DFT results

When hexagonal CaRh3Ga2 (P6/mmm) is calculated with r²SCAN, the bulk modulus is 141 GPa.